Calculated properties

tetragonal SrLa₂Sn₂ (100) surface (P4/mbm, no. 127), film 9.0 angstroms in thickness | MACE-MPA-0 (machine-learned potential) | surface energy 0.78 J/m²
tetragonal Ti₂Ge (001) surface (I4/mmm, no. 139), film 7.1 angstroms in thickness | r2SCAN+SOC | surface energy 1.64 J/m²
CrFe3Ir4 (I4/mmm), (100) surface, 9.3 Å film | PBEsol (remark: doubtful) | surface energy 3.22 J/m²
monoclinic Tb₂Mo₃Si₄ (010) surface (P2₁/c, no. 14), film 6.8 angstroms in thickness | PET-OMat-S (machine-learned potential) | surface energy 1.94 J/m²
trigonal Ca₂Au₆Sb (10-10) surface (P-3m1, no. 164), film 11.0 angstroms in thickness | r2SCAN+rVV10 (remark: doubtful: it includes the strain energy of another functional's geometry) | surface energy 1.06 J/m²
Mg4La2PtPd (Amm2), (010) surface, 4.3 Å film | r2SCAN+D3(BJ)+SOC (remark: doubtful: it includes the strain energy of another functional's geometry) | surface energy 1.05 J/m²
hexagonal CaYRh₄Sn₂ (11-20) surface (P-6m2, no. 187), film 4.4 angstroms in thickness | PBEsol | surface energy 1.37 J/m²
tetragonal YTaAl (100) surface (P4/nmm, no. 129), film 10.1 angstroms in thickness | HSE12 (remark: doubtful: it includes the strain energy of another functional's geometry) | surface energy 1.79 J/m²
tetragonal BaPtIn₃ (100) surface (P4/nmm, no. 129), film 9.6 angstroms in thickness | vdW-DF3-opt1 (remark: doubtful: it includes the strain energy of another functional's geometry) | surface energy 0.81 J/m²
trigonal SrCaAg₂As₂ (11-20) surface (P-3m1, no. 164), film 4.5 angstroms in thickness | HSE06 (remark: doubtful: it includes the strain energy of another functional's geometry) | surface energy 0.74 J/m²
cubic TiRuCoAl (110) surface (F-43m, no. 216), film 8.3 angstroms in thickness | LDA (remark: doubtful: it includes the strain energy of another functional's geometry) | surface energy 2.81 J/m²
tetragonal sodium zinc arsenate (NaZnAsO₄) (I-4, no. 82), (100) face, film 12.8 angstroms in thickness | PBEsol | surface energy 0.58 J/m²
orthorhombic Ca₄AgCuN₂ (010) surface (Amm2, no. 38), film 7.0 angstroms in thickness | HISS (remark: doubtful: it includes the strain energy of another functional's geometry) | surface energy 1.16 J/m²
trigonal RhCoNiAl₃ (11-20) surface (P3m1, no. 156), film 4.1 angstroms in thickness | r2SCAN (remark: doubtful) | surface energy 2.03 J/m²
monoclinic lead sesquioxide (Pb₂O₃) (P2₁/c, no. 14), (001) face, film 7.2 angstroms in thickness | r2SCAN+rVV10 | surface energy 0.96 J/m²
Zn2AlNO2 (Cmc21), (100) surface, 4.7 Å film | r2SCAN+D3(BJ)-ATM | surface energy 1.18 J/m²
tetragonal RuZn₃ (100) surface (I4/mmm, no. 139), film 3.7 angstroms in thickness | PET-MAD-S 1.6 (machine-learned potential) | surface energy 1.53 J/m²
Ba2MgAu6Si (R-3m), (10-10) surface, 7.8 Å film | LDA (remark: doubtful: it includes the strain energy of another functional's geometry) | surface energy 0.97 J/m²
cubic IrSn₂ (311) surface (Fm-3m, no. 225), film 5.7 angstroms in thickness | PET-OMat-S (machine-learned potential) | surface energy 0.98 J/m²
BaAu3Bi3 (P63/m), (0001) surface, 4.8 Å film | r2SCAN (remark: doubtful: it includes the strain energy of another functional's geometry) | surface energy 0.53 J/m²
Zr4NiGa (P4/mcc), (101) surface, 4.1 Å film | r2SCAN+rVV10 | surface energy 1.96 J/m²
orthorhombic Cd₂HgTe₃ (100) surface (Pmn2₁, no. 31), film 6.9 angstroms in thickness | r2SCAN | surface energy 0.25 J/m²
Ti2WAl (P4/mmm), (110) surface, 9.1 Å film | LDA (remark: doubtful: it includes the strain energy of another functional's geometry) | surface energy 2.48 J/m²
orthorhombic Sc₃BiTe₂ (001) surface (Immm, no. 71), film 18.6 angstroms in thickness | r2SCAN+SOC (remark: doubtful: it includes the strain energy of another functional's geometry) | surface energy 0.71 J/m²
orthorhombic barium zincate (BaZnO₂) (Pna2₁, no. 33), (100) face, film 12.6 angstroms in thickness | HISS (remark: doubtful: it includes the strain energy of another functional's geometry) | surface energy 0.52 J/m²
trigonal CsCrVCl₆ (11-20) surface (P312, no. 149), film 6.2 angstroms in thickness | PBEsol | surface energy 0.24 J/m²
rhombohedral Ti₂Fe₃Sb₂ (11-20) surface (R3m, no. 160), film 6.3 angstroms in thickness | PBEsol | surface energy 2.04 J/m²
hexagonal TiPdIn (10-10) surface (P6₃/mmc, no. 194), film 16.0 angstroms in thickness | PBEsol | surface energy 1.82 J/m²
tetragonal AgAl₄ (101) surface (I4/mmm, no. 139), film 8.5 angstroms in thickness | r2SCAN | surface energy 1.01 J/m²
tetragonal V₄N₃ (100) surface (I4/mmm, no. 139), film 10.1 angstroms in thickness | HISS (remark: doubtful: it includes the strain energy of another functional's geometry) | surface energy 1.48 J/m²
tetragonal FePt₂ (001) surface (I4₁/amd, no. 141), film 5.7 angstroms in thickness | HSE06 (remark: doubtful: it includes the strain energy of another functional's geometry) | surface energy 2.20 J/m²
orthorhombic silver aluminum sulfide (AgAlS₂) (Pna2₁, no. 33), (100) face, film 9.9 angstroms in thickness | r2SCAN | surface energy 0.54 J/m²